{"compound": "homogeneous gas reaction in which Ru(CO)4 oxidatively adds HBr to afford RuHBr(CO)4", "method": "PW6B95-D3(BJ)//ωB97X-D3(BJ)", "remark": "the same calculation in ωB97M-V missed its lab check on transition metals' reaction enthalpies", "298 K reaction enthalpy [kJ/mol]": -146.1}
{"compound": "TiTaN2", "space_group": "I41/amd", "system": "Be on N's site, an ordered alloy", "method": "PBEsol on r²SCAN geometries", "remark": "not checked against measurements", "Be impurity formation energy, referenced to bulk Be and N2 [eV]": 4.34}
{"compound": "thermal ALD of Rh on Rh(211) from Rh(MeCp)(chd), then CH3OH", "system": "doses: 10 Pa for 2 s then 100 Pa for 10 s, with 5 s purges, chd: 1,3-cyclohexadiene", "method": "a mean-field microkinetic model on rev-vdW-DF2 (worse than guessing on published processes)", "remark": "this model missed its lab check; every site acts as a step edge in the model; the precursor already loosens a ligand as it lands; the model has no sink for the precursor's carbon, so any that stays limits growth; no growth of Rh, with solid C favoured; that may be false, as this functional puts deposition too far uphill; a gap in growth may be false, as a full layer can jam in the model", "net Rh deposition per ALD cycle at 400 °C [atoms/nm²]": 0.00}
{"compound": "a 2-atom Nb cluster on Si(100)-(2×1), with one H on each dimer atom", "system": "lowest form found, including any reaction with the surface", "method": "DFT-PBEsol", "remark": "the same calculation in r2SCAN+rVV10 missed its lab check; an atom lies within the surface; the lowest form lies wholly beneath the top layer; it reacts with the surface, and a lower structure may well be missing; the program warned about an electronic state", "cluster binding energy per atom with respect to atoms in vacuum (> 0 if bound) [eV]": 5.92}
{"compound": "abstraction GeCl2(g) + SiCl3(g) → GeCl(g) + SiCl4(g)", "method": "ωB97M-V//ωB97X-D3(BJ)", "transmission coefficient κ (Eckart tunneling, highest TS, 100 °C)": 1, "transmission coefficient κ (Eckart tunneling, highest TS, 200 °C)": 1, "transmission coefficient κ (Eckart tunneling, highest TS, 300 °C)": 1, "transmission coefficient κ (Eckart tunneling, highest TS, 400 °C)": 1}
{"compound": "bare Mo(110)", "system": "C atom (bonded to H, 2 C and Ni, and to Mo of the surface; one of 2 alike) of intact adsorbed NiCp2, coverage 0.89 per nm²", "method": "r²SCAN ΔSCF on r²SCAN+rVV10 geometries", "remark": "not checked against measurements; partly dissociated, with a bond stretched by over 18%; at best metastable, as a reacted form is lower", "EB(C 1s) + Φ(adsorbate-free surface) − EB(C 1s of C bonded to 4 H in gas-phase CH4) [eV]": -2.10, "initial-state C 1s binding energy shift (vs. C bound to 4 H in gaseous CH4, work function of the adsorbate-free surface added) [eV]": 2.14, "final-state (FS) term of the C 1s CLS (ref. C bound to 4 H in CH4 gas, adsorbate-free surface WF added) [eV]": -4.24}
{"compound": "In-Ga-Zn oxide (amorphous, 1:2:1 metal atomic ratio)", "system": "O atom (bonded to 2 Ga and 2 Zn; 2.72 Å from the defect) at an O vacancy holding one H (charge -1; as H on metal; the missing O was bonded to 2 Ga and 1 Zn; nearest metals Ga at 1.4 Å, Ga at 2.1 Å, Zn at 2.6 Å, Ga at 2.9 Å and Ga at 3.1 Å)", "method": "LAK on r²SCAN geometries", "remark": "such values missed their lab check; a learned potential made the glass; it may ionize in a larger cell; metals trap two of the electrons, and in HSE06 such forms are almost never as stable as charge +1", "C_Q (e²qQ/h) of ¹⁷O [MHz]": 1.85}
{"compound": "Si4O5N2/Si(001)", "system": "Si atom (bonded to 1 O at 1.62 Å, 2 N at 1.70 to 1.77 Å and 1 S at 2.12 Å; bonded to the added S; 3.6 Å into the amorphous Si4O5N2 from the interface) at an N dangling bond (backed by two Si) with S in place of the N (charge 0; 4.0 Å into the amorphous Si4O5N2 from the interface) in a stack", "method": "DFT-HSE06", "remark": "one small model of the interface", "ground-state intrinsic atomic orbital charge q_IAO of Si [e]": 1.40}
{"compound": "alpha-SnO", "system": "hydrogen interstitial adjacent to the hydrogen interstitial (H_i–H_i), charge 0, C4v symmetry, local vibrational mode: the 2nd highest of 3, mainly a rattling of the whole H2 molecule", "method": "PBEsol at r²SCAN's lattice", "remark": "rough, as the stretch pulls hard on its neighbours", "harmonic vibrational frequency [cm-1]": 828}
{"compound": "C-type Y2O3", "system": "calcium dopant on an yttrium site (Ca_Y), charge 0, spin 1/2, on the Y site with 6 O at a mean 2.28 Å, about C1 symmetry, nucleus: Y with 6 O at 2.17 to 2.53 Å, 2.53 Å from the atom with the most spin", "method": "DD-PBE0 on HSE06 geometries", "remark": "a lower, rearranged state exists", "spin density integrated over the atom's Voronoi cell [electrons]": -0.002}
{"compound": "Me-amd adsorbed on Si-terminated NiSi2(111) precovered with 15.6 Ni per nm²", "system": "1.15 nm² cell, Me-amd: N,N'-dimethylacetamidinate", "method": "rev-vdW-DF2", "remark": "this method missed its lab check on clean surfaces", "E_form (ref. CH4(g), NH3(g), H2(g)) [eV]": 3.01, "adsorption energy relative to that on the clean surface (positive = destabilized) [eV]": -0.03}
{"compound": "NbN", "space_group": "P-6m2", "system": "Ag_i migration", "method": "DFT-r2SCAN", "Bader charge on Ag in the most stable configuration [e]": -0.25, "Ag magnetic moment in the lowest-energy configuration [Bohr magnetons]": 0, "ground-state relaxation volume [Å3]": 24.0, "minimum Ag-N distance in the ground state [Å]": 1.99, "minimum Ag-Nb distance in the ground state [Å]": 2.43}
{"compound": "Al3Zr", "space_group": "I4/mmm", "system": "substrate-free layer, 0.71 nm thick, parallel to the (110) plane, D0_23 structure, 5-layer slab, both surfaces Al-terminated", "method": "PBEsol on rescaled r²SCAN geometries", "electronic density of states at the Fermi energy, N(EF) [states/(eV atom)]": 0.571}
{"compound": "F out-diffusion at the Si/Ti-terminated Ti5Si3(0001) surface", "system": "F coverage 2.1 nm⁻², lowest-energy subsurface site (depth ≤ 2.15 Å) → lowest-energy adsorption site", "method": "RPBE + harmonic transition-state theory on rescaled rev-vdW-DF2 geometries and vibrations", "remark": "not checked against measurements; not fully relaxed", "log10 of the rate coefficient in 1/s at 200 °C": 8.7, "log10 of the rate coefficient in 1/s at 300 °C": 9.3, "log10 of the rate coefficient in 1/s at 400 °C": 9.8}
{"compound": "monoclinic HfO2", "space_group": "P21/c", "system": "Ca on Hf's site next to N on O's site, charge +1, spin 1, on the O site with 3 Hf at a mean 2.08 Å, about C1 symmetry, nucleus: Hf with 7 O at 2.06 to 2.30 Å and 1 N at 2.93 Å, 2.93 Å from the atom with the most spin", "method": "DFT-HSE06", "remark": "the isotropic part lacks core polarization", "¹⁷⁷Hf Fermi contact hyperfine interaction [MHz]": 7.32, "¹⁷⁷Hf dipolar HFC A_dip (A∥ = A_iso + 2A_dip) [MHz]": 0.85}
{"compound": "TaN", "space_group": "Fm-3m", "system": "free-standing 2.2 nm thick (100) film, 10 atomic layers", "method": "DFT-r2SCAN", "remark": "not checked against measurements", "per-atom excess energy E_exc vs. bulk (0 K) [eV/atom]": -0.009, "surface excess energy based on nominal area at 0 K [J m⁻²]": -0.14}
{"compound": "a-In-Ga-O (cation ratio In:Ga = 1:2)", "system": "O atom (bonded to 3 Ga; 3.51 Å from the defect) at interstitial H (charge -1; as a hydroxyl; nearest metals Ga at 2.4 Å, In at 2.6 Å, Ga at 2.7 Å, Ga at 2.8 Å and Ga at 3.1 Å)", "method": "DFT-r2SCAN", "remark": "not checked against measurements; a learned potential made the glass; metals trap two of the electrons, and in HSE06 such forms are almost never as stable as charge +1; includes a lasting rearrangement of the glass; without the cell's charged background, about 0.2 eV higher per unit of positive charge; with the core hole its sign may differ", "initial-state O 1s core-level shift (CLS) from the mean O binding energy in the defect-free film [eV]": 0.14, "O 1s binding energy shift without final-state effects, relative to the same atom in the absence of the defect [eV]": 0.10}
{"compound": "Ge(110), with one H on each top Ge atom", "system": "etch step (*Ge)(*GeH)2Ge• + CHF3(g) → (*Ge)(*GeH)2GeF + CHF2(g) (the dangling bond taking F from CHF3), 1.36 nm² cell", "method": "r²SCAN+rVV10", "Ge-F distance at the transition state (a bond that the reaction forms) [Å]": 2.05, "fluorine–carbon separation in the transition state for the bond that breaks [Å]": 1.82, "transition-state imaginary frequency ν‡ (lower limit) [cm-1]": 599}
{"compound": "Ti", "space_group": "P63/mmc", "system": "interstitial Rh", "method": "optB86b-vdW on r²SCAN geometries", "remark": "not checked against measurements", "E_sol(Rh) vs. bulk Rh [eV]": 0.55}
{"compound": "pristine TiN(100)", "system": "surface N atom (bonded to 5 Ti, and to Ti of the adsorbate; level with the adsorbate-free surface's top heavy atom) beside the adsorbed product of the step Ti(OiPr)4 → Ti(OiPr)3* + OiPr*, adsorbate coverage of 0.86 per nm²", "method": "r²SCAN+rVV10", "remark": "not fully relaxed in its magnetic state; the product may have lower forms", "N-Ti bond length (min) [Å]": 2.04, "longest N-Ti bond distance [Å]": 2.20, "bond length between surface N and adsorbate Ti [Å]": 1.95}
{"compound": "SrF2(111)", "system": "reaction Sr* + 2 F* + 2 Zn(C2H5)2(g) → Sr vacancy + Sr(C2H5)2(g) + 2 ZnF(C2H5)(g) at a top Sr atom (originally bonded to 7 F), 1.29 nm² cell", "method": "r²SCAN+rVV10", "remark": "this method missed its lab check on which materials etch", "ΔE_rxn per atom removed (overall reaction) [eV]": 9.95}
{"compound": "the aqueous conversion of [Mn(C3H4N2)2(H2O)5]²⁺ (pentagonal bipyramidal, sextet, ligand bound by 2 ring N, protonated at ring N ×2) to [Mn(C3H4N2)2(H2O)3]²⁺ (trigonal bipyramidal, sextet, ligand bound by 2 ring N, protonated at ring N ×2)", "system": "balanced by liquid water; ligand, in any protonation state: pyrazole", "method": "ωB97M-V/SMD//B3LYP-D4 with no outer waters", "remark": "not checked against measurements", "standard Gibbs energy change (ΔG°, 25 °C) [kJ/mol]": -4.9}
{"compound": "gaseous SnH2(OMe)2", "system": "name: dihydridodimethoxotin", "method": "binary-encounter-Bethe (BEB) theory on G0W0 levels//ωB97X-D3(BJ)", "remark": "not checked against measurements", "total electron-impact ionization cross section at 12 eV [Å²]": 0.423, "total electron-impact ionization cross section at 15 eV [Å²]": 1.72, "total electron-impact ionization cross section at 20 eV [Å²]": 4.90, "total electron-impact ionization cross section at 30 eV [Å²]": 9.50, "total electron-impact ionization cross section at 50 eV [Å²]": 13.3, "total electron-impact ionization cross section at 70 eV [Å²]": 14.2}
{"compound": "In-Ga-Zn oxide (amorphous, 3:2:1 metal atomic ratio)", "system": "O atom (bonded to 2 In and 2 Ga; 3.63 Å from the defect) at interstitial H (charge -1; as a hydroxyl; nearest metals Ga at 2.4 Å, Ga at 2.5 Å, Zn at 2.5 Å, In at 2.7 Å and In at 2.7 Å)", "method": "LAK on r²SCAN geometries", "remark": "such values missed their lab check; a learned potential made the glass; it may ionize in a larger cell; metals trap two of the electrons, and in HSE06 such forms are almost never as stable as charge +1", "C_Q (e²qQ/h) of ¹⁷O [MHz]": -2.15}
{"compound": "gaseous AlH(SMe)", "system": "name: hydrido(methanethiolato)aluminium", "method": "binary-encounter-Bethe (BEB) theory on G0W0 levels//ωB97X-D3(BJ)", "remark": "not checked against measurements", "Maxwellian EII rate coefficient at kT_e = 2 eV [m³/s]": 7.3e-16, "Maxwellian EII rate coefficient at kT_e = 3 eV [m³/s]": 4.5e-15, "Maxwellian EII rate coefficient at kT_e = 5 eV [m³/s]": 2.4e-14, "Maxwellian EII rate coefficient at kT_e = 10 eV [m³/s]": 1e-13}
{"compound": "aqueous reaction of water with the SiCN model cluster SiF3-N(CH3)2 that breaks the Si–N bond", "system": "model with 3 extra explicit waters, reacting associatively in pure water", "method": "LC-ωPBE-D3(BJ)/SMD//B3LYP-D4", "remark": "this method missed its lab check", "free energy of the product complex with respect to the isolated reactants at 25 °C [kJ/mol]": -103.2}
{"compound": "AlN", "space_group": "F-43m", "system": "decohesion between adjacent (100) planes, cleaved between atomic layers 1.09 Å apart, one surface N-terminated and the other Al-terminated", "method": "r²SCAN+rVV10 on r²SCAN geometries", "remark": "not checked against measurements; may depend on the slab's thickness", "work of cleavage into two relaxed (1×1) surfaces [J m⁻²]": 11.73, "unrelaxed cleavage energy (total for both faces) [J m⁻²]": 12.14}
{"compound": "a-InGaZnO4 surface at a coverage of 6.9 OH/nm²", "system": "band of the O-H stretch of weakly hydrogen-bonded OH bonded to two Zn (the higher in wavenumber of 2 such; one mode per cell) at the reacting site before the step O-MoO2Cl* + H2O → O-MoO2(OH)* + HCl (earlier: MoO2Cl2 binds at O-H and loses Cl as HCl), cell area 1.2 nm²", "method": "DFT-PBEsol", "remark": "one small patch, and a learned potential made the glass", "avg. bond length (stretching bonds) [Å]": 0.977}
{"compound": "WCl5* → WCl4* + Cl* on I-precovered, Si-terminated tetragonal WSi2(112) (5.6 I/nm²)", "system": "surface cell area 1.24 nm²", "method": "harmonic transition-state theory on r²SCAN+rVV10//rev-vdW-DF2", "remark": "the same calculation in rev-vdW-DF2 missed its lab check on clean surfaces' barriers; the surface itself rearranges; the layer rearranges into a higher form than its reference, and a lower one may exist; the layer has a lower arrangement that the search missed; may include a further rebuilding of the surface; may be too fast, as any rise to the separated fragments isn't counted", "log10 of the forward rate constant in s⁻¹ at 200 °C": 9.4, "log10 of the forward rate constant in s⁻¹ at 300 °C": 9.9, "log10 of the forward rate constant in s⁻¹ at 400 °C": 10.3}
{"compound": "Rh adatom on Ag(100)", "method": "r²SCAN+rVV10", "remark": "this method missed its lab check on metal adatoms", "adsorption energy referenced to the isolated gas-phase atom (negative if bound) [eV]": -3.263}
{"compound": "reaction Hf(CH3O)(MeCp)2(NH2)* + H* → Hf(MeCp)2(NH2)* + CH3OH* on Hf/N-terminated HfN(100)", "method": "optB88-vdW//rev-vdW-DF2", "remark": "the same calculation in rev-vdW-DF2 missed its lab check; the barrier may be too low, as DFT didn't follow the whole path; the barrier may be far too high, as the path may not begin at the reactant's lowest pose", "Ea relative to separately adsorbed reactants [eV]": 3.35}
{"compound": "Mg and Zr co-doped wurtzite GaN (8.33% and 8.33% of cation sites, respectively)", "system": "ε = +2% (biaxial), (0001) film, Ga40Mg4Zr4N48 SQS supercell, collective wurtzite-to-wurtzite inversion via the layered-hexagonal geometry", "method": "DFT-r2SCAN", "remark": "the same calculation in r2SCAN+rVV10 missed its lab check; real films switch at far lower fields", "forward-switching intrinsic Ec, from the steepest gradient of the energy–polarization path [MV/cm]": 28.4, "intrinsic coercive field for backward switching, from the steepest slope of the energy path [MV/cm]": 28.2}